Relaxed structures from a DFT study of In on Si's site near the interface of amorphous SiO2 on amorphous InGaZnO4

They can include metastable forms and reference structures, such as a clean host or a free molecule. Learned potentials proposed many of the starting structures, and made any amorphous part.

A periodic cell (Ga20In21O150Si34Zn20, net moment 1 μB), relaxed in r2SCAN:
245
Lattice="11 0 0 0 11 0 0 0 26.3236" pbc="T T T"
Si 9.33 10.09 0.113
O 7.646 9.911 0.224
O 4.628 10.282 0.239
O 6.716 1.847 0.501
Zn 8.81 2.077 0.637
O 4.621 3.687 0.62
Zn 0.482 5.801 0.613
O 1.583 7.458 0.554
Ga 6.259 0.083 0.712
O 9.775 0.506 0.653
O 2.067 2.487 0.728
O 1.968 10.382 0.817
In 5.341 5.766 0.891
O 6.627 7.416 1.068
O 10.042 8.95 1.062
O 9.6 5.931 1.25
In 8.598 7.594 1.824
Ga 0.936 8.768 1.854
Zn 2.98 3.854 1.955
In 1.815 1.004 2.19
O 9.038 3.24 2.173
O 1.09 4.731 2.216
O 6.044 10.791 2.506
Zn 4.565 9.425 2.594
O 4.283 5.431 2.672
O 2.736 8.495 2.816
Ga 10.674 3.651 2.858
O 0.045 7.546 3.106
O 5.995 2.864 3.195
O 0.703 10.274 3.159
O 3.462 10.971 3.309
O 0.447 2.068 3.383
Zn 7.844 2.485 3.442
O 3.14 2.565 3.447
O 8.168 8.569 3.616
Zn 3.676 7.031 3.736
Ga 5.528 4.535 3.775
Zn 7.391 10.301 3.848
O 6.993 5.648 3.895
Zn 0.823 5.939 3.862
In 5.008 1.216 3.985
Ga 2.233 9.85 4.138
O 8.535 0.85 4.234
O 5.139 8.273 4.238
O 10.357 4.564 4.501
In 10.617 0.63 4.667
Zn 6.829 7.439 4.814
In 9.957 8.195 4.751
O 2.421 6.173 4.934
Ga 2.522 2.229 5.149
In 8.395 4.967 5.335
O 6.168 10.929 5.292
O 1.718 0.586 5.422
O 4.758 4.612 5.45
O 7.277 3.19 5.617
O 2.619 9.032 5.704
O 8.568 6.988 5.822
O 10.484 9.866 5.771
O 4.226 1.9 5.912
Zn 5.034 9.339 5.947
O 0.169 7.023 6.101
In 7.877 1.241 6.34
O 10.064 1.887 6.322
O 1.848 3.574 6.289
Zn 10.838 3.678 6.311
Ga 3.145 5.003 6.271
Ga 1.877 7.534 6.489
Ga 5.631 3.531 6.721
O 6.198 7.977 6.954
O 9.405 4.799 7.282
In 1.98 10.502 7.253
O 2.998 6.406 7.44
Ga 9.972 6.648 7.488
Ga 4.492 0.989 7.63
O 6.114 1.86 7.625
Zn 10 9.855 7.645
O 4.232 10.167 7.554
O 8.123 10.563 7.559
O 6.537 4.92 7.717
O 3.982 3.919 7.881
Ga 7.493 8.861 7.904
O 1.545 8.634 8.172
O 2.74 1.272 8.257
Zn 10.333 1.678 8.328
Zn 5.63 6.633 8.332
O 9.186 8.139 8.282
Ga 2.363 3.064 8.403
O 0.299 0.016 8.464
O 8.467 2.248 8.502
Ga 7.95 4.053 8.586
O 0.53 3.266 8.741
O 0.325 6.175 8.775
Ga 6.819 1.472 9.413
In 2.251 6.978 9.381
O 4.328 7.646 9.473
O 6.819 9.088 9.628
O 5.035 0.715 9.694
Ga 10.754 4.689 9.656
In 4.742 9.624 9.71
Zn 4.817 4.141 9.775
O 8.918 4.917 9.928
O 6.583 3.291 9.982
Zn 0.881 9.634 9.954
O 3.105 3.072 10.218
O 6.257 6.12 10.417
O 3.449 5.586 10.552
O 2.812 10.1 10.689
In 3.067 1.119 10.807
O 10.258 10.318 10.824
O 7.633 0.724 10.916
In 8.316 9.62 10.94
O 1.358 8.011 11.091
Ga 7.912 5.901 11.179
O 0.507 4.989 11.324
Ga 4.746 6.766 11.271
O 9.789 2.552 11.415
Zn 2.349 4.29 11.504
O 8.935 7.346 11.669
Ga 10.522 0.888 11.771
In 7.776 2.705 11.791
O 1.235 1.559 11.878
O 4.749 8.519 12.028
In 0.131 6.912 12.359
O 5.734 2.57 12.473
Zn 10.599 3.853 12.646
O 7.635 4.688 12.552
In 2.676 8.941 12.69
O 3.597 1.072 12.912
O 7.535 9.498 12.886
O 4.539 5.729 13.022
O 9.901 0.07 13.385
O 2.422 4.154 13.428
O 2.171 6.862 13.391
Si 5.042 1.472 13.493
Zn 8.508 7.908 13.579
Ga 5.728 9.152 13.555
Zn 7.89 0.237 13.739
O 10.247 5.516 13.675
O 10.406 8.42 13.684
O 1.362 10.223 13.712
O 5.886 0.137 13.771
In 5.985 4.367 13.811
In 1.835 1.91 13.88
Si 3.093 5.603 13.87
O 8.193 2.143 13.987
Si 10.832 9.919 14.123
O 10.847 2.661 14.155
O 6.617 7.672 14.366
O 4.039 9.139 14.491
O 4.989 2.646 14.632
Si 9.44 2.555 14.979
Si 9.783 5.482 15.228
O 3.499 5.597 15.437
O 8.652 6.665 15.423
O 6.412 5.237 15.543
O 9.126 4.042 15.553
Si 6.998 6.703 15.632
O 10.426 10.06 15.695
O 2.352 1.883 15.788
Si 4.009 9.5 16.095
O 9.623 1.522 16.196
O 0.039 5.773 16.176
O 5.427 10.236 16.334
O 2.747 10.393 16.523
O 7.934 10.586 16.491
Si 9.511 10.975 16.664
O 4.428 3.603 16.909
Si 3.627 4.997 16.951
O 6.586 7.376 17.028
O 4.053 8.205 17.05
Si 2.533 0.928 17.053
O 6.282 1.589 17.084
Si 6.522 10.998 17.228
O 2.107 4.82 17.485
Si 0.651 5.509 17.649
Si 5.05 2.401 17.812
O 3.835 1.321 17.936
Si 5.193 7.396 17.878
O 1.25 1.017 18.021
O 4.521 5.922 17.97
O 9.968 10.786 18.189
O 0.785 6.957 18.351
O 10.616 4.599 18.496
O 6.455 10.533 18.781
Si 10.979 0.796 18.976
O 10.117 2.135 19.205
O 5.617 2.945 19.182
O 5.653 8.079 19.269
Si 10.365 3.62 19.769
Si 1.099 7.39 19.869
O 2.651 7.867 19.949
Si 5.797 9.575 19.919
O 2.961 4.848 20.297
O 0.179 8.64 20.323
O 4.265 9.935 20.315
O 0.449 0.222 20.398
In 4.84 4.183 20.526
O 0.687 3.567 20.685
O 9.088 4.082 20.67
O 0.79 6.174 20.886
Si 1.636 4.795 21.145
Si 3.337 8.831 21.059
O 5.734 5.889 21.168
O 6.603 9.654 21.321
Si 0.631 9.882 21.266
O 2.151 9.657 21.78
O 4.156 7.909 22.118
O 4.727 3.103 22.236
Si 8.721 4.025 22.248
Si 5.098 6.611 22.419
O 7.402 3.155 22.54
O 10.758 9.968 22.597
O 6.014 0.903 22.651
O 1.843 4.682 22.745
Si 6.694 10.458 22.763
O 8.472 5.525 22.852
O 8.842 8.168 22.877
Si 5.967 2.482 22.984
O 10.039 3.484 23.032
O 8.286 10.729 22.985
O 6.362 7.135 23.349
Si 9.399 9.633 23.349
O 4.298 5.591 23.424
Si 7.99 6.929 23.441
Si 2.866 5.021 23.92
O 6.082 9.715 24.055
O 5.769 2.707 24.599
Si 10.513 3.411 24.577
O 0.692 2.32 24.774
O 2.927 3.672 24.84
O 2.272 6.298 24.769
O 9.716 9.678 24.926
O 8.115 6.962 25.07
O 2.8 9.059 25.095
O 2.925 0.88 25.172
O 10.858 4.867 25.265
Si 2.186 2.338 25.427
O 9.108 3.085 25.371
In 6.272 8.324 25.5
Si 2.74 7.537 25.697
In 8.751 5.135 25.905
Si 3.083 10.437 25.942
Si 5.921 3.134 26.131
O 4.313 7.241 26.113
O 6.819 4.515 26.297

A periodic cell (Ga20In21O150Si34Zn20, charge +1), relaxed in r2SCAN:
245
Lattice="11 0 0 0 11 0 0 0 26.3236" pbc="T T T"
O 6.84 4.547 -0.002
Si 9.324 10.11 0.126
O 7.639 9.942 0.232
O 4.659 10.297 0.21
O 6.718 1.878 0.476
O 1.598 7.474 0.544
O 9.766 0.534 0.646
Zn 8.82 2.118 0.643
O 4.624 3.729 0.608
Zn 0.492 5.815 0.62
Ga 6.264 0.122 0.721
O 2.095 2.509 0.725
O 1.997 10.401 0.816
In 5.36 5.802 0.906
O 6.631 7.457 1.107
O 10.04 8.98 1.084
O 9.604 5.955 1.226
In 8.612 7.605 1.849
Ga 0.952 8.78 1.855
Zn 2.996 3.874 1.961
In 1.845 1.022 2.189
O 9.049 3.25 2.197
O 1.099 4.743 2.219
O 6.061 10.813 2.511
Zn 4.594 9.431 2.611
O 4.303 5.446 2.681
O 2.756 8.504 2.817
Ga 10.691 3.659 2.87
O 0.057 7.552 3.103
O 6.013 2.881 3.184
O 0.726 10.284 3.156
O 3.488 10.978 3.31
O 0.465 2.074 3.38
O 3.157 2.571 3.445
Zn 7.862 2.514 3.488
O 8.185 8.583 3.641
Zn 3.693 7.041 3.741
Ga 5.553 4.552 3.779
Zn 7.412 10.315 3.85
O 7.016 5.666 3.918
Zn 0.841 5.947 3.866
In 5.028 1.235 3.983
Ga 2.255 9.861 4.138
O 5.161 8.281 4.244
O 8.559 0.855 4.253
O 10.375 4.573 4.512
In 10.648 0.632 4.662
Zn 6.85 7.449 4.845
In 9.983 8.204 4.759
O 2.439 6.182 4.938
Ga 2.553 2.237 5.157
O 6.187 10.933 5.285
O 1.748 0.59 5.419
In 8.411 4.98 5.365
O 4.779 4.612 5.45
O 7.311 3.183 5.594
O 2.645 9.037 5.703
O 8.598 7.004 5.84
O 10.531 9.873 5.774
O 4.257 1.906 5.914
Zn 5.051 9.344 5.947
O 0.192 7.037 6.107
O 10.11 1.888 6.331
O 1.877 3.582 6.289
Zn 10.875 3.693 6.315
Ga 3.17 5.006 6.277
In 7.908 1.246 6.352
Ga 1.906 7.535 6.479
Ga 5.653 3.533 6.722
O 6.227 7.972 6.936
O 9.447 4.805 7.29
In 2.017 10.507 7.25
O 3.023 6.416 7.438
Ga 10.007 6.656 7.503
O 4.266 10.164 7.548
O 8.151 10.553 7.543
Ga 4.524 0.986 7.64
O 6.148 1.859 7.614
Zn 10.026 9.857 7.638
O 6.59 4.93 7.676
O 4.018 3.929 7.891
Ga 7.52 8.853 7.898
O 2.767 1.273 8.244
O 1.571 8.653 8.184
Zn 10.369 1.692 8.334
Zn 5.656 6.621 8.331
O 9.221 8.15 8.294
Ga 2.405 3.063 8.424
O 0.318 0.024 8.47
O 8.51 2.247 8.473
Ga 7.973 4.053 8.594
O 0.568 3.269 8.748
O 0.36 6.18 8.779
Ga 6.848 1.462 9.402
In 2.285 6.977 9.382
O 4.361 7.632 9.466
O 6.85 9.065 9.62
O 5.069 0.702 9.678
Ga 10.778 4.694 9.653
In 4.775 9.608 9.726
Zn 4.862 4.135 9.806
O 6.64 3.289 9.938
O 8.944 4.919 9.933
Zn 0.917 9.631 9.945
O 3.153 3.064 10.229
O 6.259 6.075 10.416
O 3.456 5.587 10.562
O 2.834 10.106 10.68
O 10.315 10.319 10.823
O 7.698 0.69 10.868
In 3.127 1.121 10.86
In 8.376 9.572 10.919
O 1.369 8.017 11.08
Ga 7.913 5.867 11.202
O 0.526 4.981 11.324
Ga 4.767 6.742 11.294
O 9.8 2.527 11.399
Zn 2.366 4.281 11.505
O 8.938 7.332 11.66
Ga 10.578 0.888 11.797
In 7.781 2.686 11.794
O 1.277 1.589 11.898
O 4.768 8.516 12.007
O 5.76 2.48 12.363
In 0.154 6.908 12.363
Zn 10.597 3.842 12.623
O 7.621 4.659 12.571
In 2.698 8.946 12.688
O 3.619 1.046 12.946
O 7.567 9.489 12.857
O 4.564 5.709 13.035
O 9.908 0.048 13.373
O 2.441 4.161 13.435
O 2.193 6.861 13.374
Si 5.084 1.491 13.493
Ga 5.742 9.168 13.533
Zn 8.508 7.893 13.575
O 5.92 0.12 13.742
Zn 7.906 0.224 13.732
O 10.253 5.503 13.652
O 10.403 8.402 13.683
O 1.363 10.192 13.694
In 5.953 4.235 13.838
In 1.913 1.989 13.903
Si 3.119 5.611 13.877
O 8.211 2.125 13.989
O 10.859 2.652 14.119
Si 10.84 9.9 14.122
O 6.619 7.681 14.335
O 4.053 9.136 14.471
O 4.973 2.571 14.677
Si 9.466 2.549 14.967
Si 9.778 5.477 15.205
O 8.636 6.651 15.384
O 9.142 4.033 15.542
O 6.387 5.233 15.514
O 3.485 5.617 15.453
Si 6.979 6.692 15.594
O 10.428 10.05 15.693
O 2.161 1.926 15.868
Si 4.012 9.528 16.066
O 9.667 1.524 16.188
O 0.028 5.799 16.152
O 5.423 10.277 16.309
O 7.934 10.621 16.45
O 2.733 10.418 16.452
Si 9.517 10.981 16.651
O 4.393 3.652 17
Si 3.608 5.045 16.977
O 6.58 7.384 16.989
O 4.059 8.252 17.046
Si 2.483 0.916 17.058
O 6.283 1.627 17.07
Si 6.527 0.031 17.194
O 2.088 4.895 17.519
Si 0.619 5.563 17.636
Si 5.022 2.396 17.79
O 3.824 1.304 17.885
Si 5.204 7.434 17.859
O 4.514 5.973 17.987
O 1.274 0.924 18.119
O 9.936 10.796 18.188
O 0.722 7.015 18.334
O 10.591 4.642 18.481
O 6.468 10.569 18.749
Si 10.94 0.792 19
O 10.118 2.167 19.166
O 5.583 2.83 19.221
O 5.684 8.113 19.246
Si 10.361 3.647 19.739
Si 1.075 7.435 19.846
O 2.628 7.911 19.903
Si 5.81 9.613 19.886
O 2.969 4.849 20.299
O 0.159 8.67 20.338
O 4.274 9.964 20.274
O 0.327 0.255 20.462
In 4.858 4.194 20.459
O 0.693 3.594 20.649
O 9.101 4.107 20.668
O 0.801 6.202 20.857
Si 3.327 8.871 21.008
Si 1.626 4.822 21.132
O 5.705 5.907 21.099
O 6.61 9.706 21.291
Si 0.612 9.906 21.287
O 2.157 9.715 21.732
O 4.132 7.925 22.064
O 4.776 3.106 22.198
Si 8.752 4.046 22.247
Si 5.077 6.634 22.36
O 7.439 3.16 22.531
O 6.027 0.919 22.703
O 1.829 4.705 22.731
O 10.797 9.937 22.658
Si 6.721 10.467 22.747
O 8.476 5.533 22.873
O 8.841 8.176 22.873
Si 6.016 2.503 22.995
O 10.068 3.506 23.029
O 8.312 10.739 22.966
O 4.293 5.578 23.348
O 6.35 7.149 23.259
Si 7.963 6.949 23.419
Si 9.407 9.631 23.362
Si 2.864 5.038 23.9
O 6.111 9.691 24.019
O 5.778 2.791 24.585
Si 10.53 3.435 24.58
O 2.306 6.325 24.748
O 0.703 2.341 24.785
O 2.937 3.687 24.814
O 9.69 9.67 24.944
O 8.041 6.986 25.053
O 2.817 9.08 25.087
O 2.944 0.902 25.166
O 10.874 4.897 25.257
Si 2.201 2.357 25.425
O 9.119 3.119 25.369
In 6.274 8.374 25.54
Si 2.758 7.559 25.691
In 8.757 5.179 25.87
Si 3.103 10.457 25.933
Si 5.931 3.179 26.134
O 4.333 7.263 26.106

A periodic cell (Ga20In21O150Si34Zn20, charge +1), relaxed in r2SCAN:
245
Lattice="11 0 0 0 11 0 0 0 26.3236" pbc="T T T"
O 6.901 4.569 0.072
Si 9.357 10.124 0.131
O 4.784 10.325 0.077
O 7.666 10.002 0.218
O 1.583 7.502 0.541
O 9.821 0.567 0.565
O 6.777 1.92 0.571
O 4.669 3.763 0.648
Zn 0.486 5.808 0.585
Zn 8.884 2.161 0.659
O 2.16 2.538 0.731
Ga 6.309 0.172 0.77
O 2.133 10.45 0.831
In 5.415 5.835 0.953
O 9.587 6.016 1.067
O 10.041 9.027 1.149
O 6.654 7.51 1.191
In 8.656 7.595 1.901
Ga 0.942 8.751 1.9
Zn 3.021 3.898 1.981
In 1.9 1.034 2.195
O 9.075 3.258 2.232
O 1.091 4.758 2.213
O 6.058 10.784 2.53
O 4.318 5.447 2.707
Zn 4.617 9.397 2.711
Ga 10.72 3.646 2.893
O 2.737 8.485 2.852
O 10.994 7.517 3.107
O 0.742 10.277 3.148
O 6.016 2.866 3.212
O 0.491 2.055 3.381
O 3.513 10.96 3.354
Zn 7.87 2.508 3.491
O 3.164 2.565 3.457
O 8.181 8.565 3.687
Ga 5.56 4.539 3.803
Zn 3.681 7.02 3.77
O 7.027 5.648 3.939
Zn 0.826 5.938 3.892
Zn 7.419 10.301 3.878
In 5.041 1.225 4.025
Ga 2.251 9.865 4.164
O 8.565 0.846 4.255
O 5.153 8.249 4.292
O 10.389 4.554 4.536
In 10.651 0.625 4.664
In 9.973 8.193 4.8
Zn 6.85 7.423 4.884
O 2.427 6.159 4.954
Ga 2.553 2.225 5.168
O 6.194 10.916 5.309
O 1.747 0.577 5.428
In 8.418 4.952 5.386
O 4.777 4.599 5.469
O 7.306 3.165 5.615
O 2.635 9.025 5.722
O 10.546 9.868 5.785
O 4.251 1.894 5.938
O 8.603 6.972 5.875
Zn 5.055 9.33 5.985
O 0.191 7.022 6.12
O 10.111 1.869 6.342
O 1.878 3.565 6.305
Zn 10.877 3.674 6.348
Ga 3.167 4.992 6.296
In 7.91 1.233 6.367
Ga 1.901 7.525 6.5
Ga 5.649 3.518 6.744
O 6.23 7.957 6.962
O 9.446 4.781 7.312
In 2.009 10.494 7.267
O 3.021 6.405 7.451
Ga 9.994 6.64 7.511
O 6.141 1.841 7.63
O 4.253 10.152 7.571
O 8.152 10.535 7.55
Ga 4.514 0.973 7.668
O 6.586 4.916 7.691
Zn 10.024 9.845 7.65
O 4.013 3.917 7.908
Ga 7.52 8.839 7.926
O 1.557 8.639 8.196
O 2.753 1.262 8.259
Zn 5.649 6.606 8.35
O 9.223 8.139 8.309
Zn 10.359 1.675 8.353
Ga 2.397 3.053 8.435
O 0.312 0.01 8.49
O 8.501 2.23 8.485
Ga 7.963 4.036 8.614
O 0.558 3.257 8.755
O 0.354 6.166 8.782
Ga 6.836 1.451 9.415
In 2.273 6.966 9.394
O 4.349 7.62 9.478
O 6.842 9.055 9.642
O 5.053 0.692 9.694
Ga 10.763 4.685 9.656
In 4.764 9.595 9.748
Zn 4.853 4.12 9.827
O 8.932 4.913 9.945
O 6.631 3.276 9.953
Zn 0.894 9.62 9.958
O 3.139 3.052 10.241
O 6.242 6.055 10.429
O 3.438 5.575 10.572
O 2.814 10.092 10.687
O 10.297 10.308 10.846
O 7.678 0.675 10.878
In 3.096 1.108 10.868
In 8.356 9.57 10.953
O 1.345 8.005 11.086
Ga 7.895 5.849 11.22
O 0.505 4.973 11.33
Ga 4.75 6.73 11.302
O 9.771 2.51 11.408
Zn 2.341 4.27 11.509
O 8.914 7.319 11.678
Ga 10.556 0.877 11.822
In 7.754 2.657 11.822
O 1.252 1.588 11.908
O 4.754 8.508 12.005
O 5.728 2.471 12.368
In 0.128 6.901 12.371
Zn 10.568 3.835 12.618
O 7.598 4.64 12.586
In 2.677 8.931 12.685
O 7.549 9.48 12.89
O 3.586 1.03 12.952
O 4.537 5.699 13.041
O 9.883 0.037 13.398
O 2.414 4.15 13.438
O 2.166 6.849 13.379
Si 5.05 1.483 13.496
Ga 5.718 9.158 13.537
Zn 8.483 7.879 13.591
O 5.889 0.114 13.741
O 10.226 5.494 13.656
O 10.38 8.39 13.702
O 1.342 10.177 13.683
Zn 7.879 0.197 13.817
In 5.919 4.221 13.845
In 1.893 1.994 13.915
Si 3.091 5.599 13.88
O 8.182 2.109 14.007
O 10.829 2.653 14.115
Si 10.827 9.889 14.13
O 6.579 7.656 14.331
O 4.022 9.107 14.462
O 4.913 2.565 14.676
Si 9.443 2.546 14.968
Si 9.743 5.468 15.205
O 8.601 6.641 15.383
O 9.108 4.026 15.547
O 6.359 5.213 15.523
O 3.455 5.594 15.455
Si 6.943 6.675 15.594
O 10.445 10.048 15.71
O 2.068 1.907 15.889
Si 3.982 9.512 16.052
O 9.663 1.528 16.193
O 10.986 5.786 16.161
O 5.408 10.246 16.264
O 2.701 10.402 16.425
O 7.927 10.624 16.358
Si 9.507 10.982 16.635
O 6.253 1.606 16.982
O 4.358 3.639 17.027
Si 3.579 5.036 16.986
O 6.554 7.375 16.987
Si 6.517 0.018 17.121
Si 2.436 0.888 17.056
O 4.036 8.258 17.055
O 2.051 4.895 17.519
Si 0.587 5.566 17.639
Si 5.005 2.352 17.748
O 3.798 1.271 17.849
Si 5.178 7.428 17.861
O 4.475 5.979 17.971
O 1.253 0.862 18.153
O 9.872 10.81 18.188
O 0.685 7.031 18.314
O 10.568 4.667 18.523
O 6.497 10.557 18.675
Si 10.894 0.785 19.008
O 10.111 2.185 19.167
O 5.606 2.698 19.185
O 5.678 8.12 19.241
Si 10.327 3.657 19.765
Si 1.086 7.463 19.807
O 2.622 7.987 19.799
Si 5.832 9.637 19.835
O 2.927 4.634 20.202
O 4.3 10.015 20.222
O 0.151 8.663 20.349
O 0.228 0.25 20.485
In 4.781 3.897 20.508
O 0.635 3.612 20.716
O 9.071 4.107 20.711
O 0.903 6.221 20.827
O 5.369 5.794 20.858
Si 3.327 8.925 20.922
Si 1.642 4.806 21.122
O 6.651 9.773 21.222
Si 0.599 9.909 21.288
O 2.17 9.776 21.655
O 4.093 7.932 21.961
Si 5.026 6.62 22.174
O 4.78 3.006 22.315
Si 8.765 3.977 22.298
O 7.449 3.088 22.553
O 6.488 7.122 22.646
O 1.944 4.751 22.704
O 10.853 9.898 22.7
Si 6.757 10.381 22.742
O 6.077 0.834 22.878
O 8.985 8.056 22.907
O 10.102 3.424 23.03
O 8.513 5.433 23.035
O 8.347 10.615 22.998
Si 6.042 2.434 23.088
O 4.38 5.663 23.349
Si 7.923 6.925 23.314
Si 9.469 9.537 23.396
Si 2.953 5.09 23.901
O 6.142 9.423 23.881
Si 10.572 3.444 24.584
O 5.856 2.79 24.667
O 0.769 2.382 24.804
O 3.007 3.737 24.815
O 2.369 6.357 24.758
O 7.701 6.967 24.936
O 9.726 9.571 24.984
O 3.015 0.948 25.149
O 2.86 9.108 25.095
O 10.899 4.94 25.185
Si 2.274 2.402 25.43
O 9.161 3.156 25.38
In 8.736 5.252 25.705
Si 2.778 7.594 25.72
In 6.227 8.478 25.666
Si 3.181 10.499 25.91
Si 5.99 3.209 26.207
O 4.337 7.305 26.195

A periodic cell (Ga20In21O150Si34Zn20, charge -1), relaxed in r2SCAN:
245
Lattice="11 0 0 0 11 0 0 0 26.3236" pbc="T T T"
Si 9.319 10.087 0.128
O 7.638 9.911 0.243
O 4.65 10.292 0.189
O 6.717 1.853 0.502
O 9.768 0.512 0.636
O 4.62 3.694 0.609
Zn 0.482 5.805 0.622
O 1.582 7.469 0.554
Ga 6.257 0.092 0.716
Zn 8.809 2.087 0.656
O 2.082 2.495 0.719
O 1.993 10.397 0.811
In 5.341 5.77 0.889
O 6.627 7.417 1.07
O 10.036 8.957 1.083
O 9.597 5.938 1.24
In 8.596 7.591 1.841
Ga 0.943 8.761 1.872
Zn 2.98 3.859 1.962
In 1.838 1.01 2.189
O 9.026 3.247 2.188
O 1.087 4.73 2.216
O 6.048 10.78 2.504
Zn 4.585 9.409 2.633
O 4.289 5.426 2.671
O 2.743 8.491 2.821
Ga 10.67 3.649 2.862
O 0.048 7.534 3.109
O 0.717 10.27 3.149
O 5.992 2.859 3.18
O 3.479 10.964 3.306
O 0.434 2.053 3.35
O 3.131 2.554 3.441
Zn 7.847 2.501 3.486
O 8.173 8.564 3.628
Zn 3.676 7.023 3.744
Ga 5.539 4.531 3.775
O 7.002 5.644 3.905
Zn 0.822 5.929 3.886
Zn 7.4 10.298 3.856
In 5.022 1.21 3.99
Ga 2.241 9.858 4.146
O 8.546 0.841 4.237
O 5.147 8.253 4.243
O 10.359 4.56 4.503
In 10.63 0.624 4.658
Zn 6.836 7.43 4.842
In 9.966 8.187 4.76
O 2.432 6.158 4.935
Ga 2.544 2.221 5.16
O 6.168 10.91 5.284
O 1.739 0.572 5.403
O 4.765 4.595 5.446
In 8.395 4.966 5.366
O 7.296 3.17 5.58
O 2.635 9.02 5.699
O 8.582 6.988 5.827
O 10.533 9.854 5.763
O 4.245 1.893 5.906
Zn 5.044 9.327 5.957
O 0.186 7.011 6.099
O 10.104 1.876 6.311
O 1.862 3.571 6.276
Zn 10.859 3.672 6.317
Ga 3.158 4.991 6.28
In 7.915 1.242 6.352
Ga 1.892 7.531 6.501
Ga 5.641 3.52 6.723
O 6.214 7.955 6.947
O 9.44 4.793 7.279
In 1.993 10.492 7.253
O 3.01 6.395 7.441
Ga 10.007 6.635 7.502
O 8.152 10.524 7.506
Ga 4.506 0.971 7.643
O 6.132 1.843 7.6
Zn 10.026 9.837 7.638
O 4.242 10.149 7.555
O 6.59 4.923 7.654
O 4.005 3.911 7.889
Ga 7.514 8.836 7.896
O 2.746 1.269 8.21
O 1.563 8.622 8.169
Zn 10.358 1.669 8.338
O 9.214 8.126 8.28
O 8.49 2.234 8.446
Ga 2.39 3.047 8.429
Zn 5.665 6.611 8.352
O 0.311 0.001 8.463
Ga 7.96 4.038 8.593
O 0.555 3.258 8.743
O 0.358 6.159 8.777
Ga 6.827 1.469 9.392
In 2.28 6.969 9.393
O 4.353 7.625 9.473
O 6.846 9.07 9.615
O 5.041 0.707 9.664
Ga 10.773 4.678 9.662
In 4.766 9.606 9.726
Zn 4.841 4.109 9.821
O 6.624 3.3 9.915
O 8.94 4.906 9.922
Zn 0.914 9.643 9.974
O 3.128 3.046 10.23
O 6.276 6.093 10.415
O 3.47 5.564 10.563
O 2.835 10.105 10.693
O 7.678 0.691 10.83
In 3.127 1.117 10.907
In 8.355 9.633 10.92
O 10.311 10.322 10.863
O 1.378 7.998 11.085
Ga 7.919 5.841 11.215
O 0.525 4.971 11.327
Ga 4.775 6.731 11.3
O 9.778 2.516 11.417
Zn 2.36 4.272 11.517
O 8.958 7.293 11.668
Ga 10.574 0.89 11.834
In 7.751 2.643 11.803
O 1.274 1.596 11.934
O 4.771 8.509 12.007
O 5.731 2.457 12.321
In 0.142 6.904 12.36
Zn 10.574 3.836 12.627
O 7.607 4.628 12.57
In 2.702 8.928 12.697
O 7.578 9.488 12.854
O 3.607 1.04 12.979
O 4.57 5.707 13.04
O 9.917 0.051 13.419
O 2.451 4.162 13.444
O 2.195 6.856 13.381
Si 5.088 1.503 13.496
Ga 5.756 9.177 13.524
Zn 8.509 7.886 13.555
O 5.921 0.119 13.721
O 10.254 5.499 13.666
O 10.405 8.392 13.699
O 1.37 10.165 13.706
Zn 7.904 0.208 13.79
In 1.926 2.007 13.949
In 5.938 4.194 13.86
Si 3.127 5.613 13.882
O 8.213 2.12 14.011
O 10.863 2.66 14.131
Si 10.848 9.888 14.139
O 6.62 7.684 14.334
O 4.069 9.135 14.475
O 4.977 2.544 14.7
Si 9.474 2.547 14.977
Si 9.774 5.477 15.214
O 8.633 6.647 15.396
O 6.387 5.234 15.509
O 3.482 5.627 15.459
O 9.149 4.029 15.562
Si 6.975 6.691 15.587
O 10.451 10.034 15.718
O 2.092 1.946 15.922
Si 4.036 9.551 16.063
O 9.688 1.521 16.2
O 0.021 5.809 16.166
O 5.453 10.286 16.306
O 2.766 10.455 16.436
O 7.956 10.623 16.464
Si 9.541 10.979 16.663
O 4.383 3.654 16.995
Si 3.61 5.044 16.982
O 6.577 7.388 16.983
Si 2.512 0.941 17.081
O 6.322 1.636 17.097
O 4.065 8.284 17.058
Si 6.544 0.047 17.204
O 2.086 4.896 17.519
Si 0.623 5.565 17.642
Si 5.058 2.427 17.801
O 3.863 1.32 17.891
Si 5.203 7.442 17.855
O 4.503 5.991 17.98
O 1.337 0.877 18.188
O 9.966 10.797 18.201
O 0.736 7.018 18.342
O 10.59 4.656 18.498
O 6.487 10.556 18.754
Si 10.973 0.786 19.019
O 10.16 2.168 19.156
O 5.628 2.907 19.202
O 5.692 8.105 19.249
Si 10.373 3.646 19.747
Si 1.092 7.433 19.854
O 2.643 7.913 19.914
Si 5.828 9.603 19.889
O 2.983 4.885 20.325
O 0.178 8.676 20.334
O 4.294 9.962 20.284
O 0.302 0.257 20.504
In 4.851 4.171 20.509
O 0.696 3.605 20.665
O 9.094 4.074 20.666
O 0.802 6.212 20.871
Si 3.348 8.87 21.018
Si 1.641 4.83 21.138
O 5.731 5.891 21.146
O 6.63 9.678 21.296
Si 0.623 9.901 21.3
O 2.174 9.72 21.734
O 4.154 7.931 22.077
O 4.734 3.109 22.236
Si 8.726 4.026 22.241
Si 5.085 6.623 22.384
O 7.41 3.158 22.54
O 6.045 0.908 22.656
O 1.815 4.708 22.745
O 10.819 9.89 22.679
Si 6.737 10.467 22.742
O 8.469 5.527 22.842
O 8.831 8.162 22.87
O 8.337 10.731 22.947
Si 5.972 2.487 22.98
O 10.041 3.49 23.034
O 6.346 7.137 23.325
O 4.275 5.616 23.395
Si 7.969 6.927 23.426
Si 9.41 9.611 23.36
Si 2.855 5.037 23.908
O 6.146 9.711 24.035
O 5.778 2.712 24.597
Si 10.515 3.418 24.58
O 0.696 2.33 24.773
O 2.928 3.684 24.822
O 2.27 6.307 24.774
O 9.679 9.648 24.944
O 8.089 6.957 25.056
O 2.802 9.067 25.087
O 2.929 0.891 25.153
O 10.859 4.876 25.264
Si 2.194 2.349 25.419
O 9.114 3.089 25.38
In 6.273 8.34 25.505
Si 2.74 7.547 25.698
In 8.749 5.144 25.896
Si 3.095 10.449 25.928
Si 5.924 3.138 26.128
O 4.313 7.25 26.113
O 6.822 4.518 26.299
